[r2SCAN+rVV10] Ir(111)-(2×2)-O (θ = 1/4, fcc sites), surface Ir atom (bonded to 9 Ir, and to O of the adsorbate; 1.2 Å below the adsorbate-free surface's top heavy atom) beside adsorbed atomic O, adsorbed at an areal density of 0.98/nm²: shortest Ir-Ir bond distance = 2.70 Å, maximum bond distance r_max(Ir–Ir) = 2.76 Å, Ir–O(ads) bond length = 2.01 Å